Simulation summary

The C_Zn defect in MgZn7Se8 in F-43m (ordered alloy, 24g, Se×4 at 2.46 Å on average) was studied in hybrid DFT (HSE06), where its nearest-neighbour C–Se distance, charge state +2 equals 2.03 angstrom, its displacement of C from the lattice site in charge state +2 equals 0.01 angstrom, its nearest-neighbour C–Se distance, charge state +1 equals 1.94 angstrom, its displacement of C from the lattice site in charge state +1 equals 0.57 angstrom, its nearest-neighbour C–Se distance, charge state 0 equals 2.21 angstrom and its displacement of C from the lattice site in charge state 0 equals 0.06 angstrom.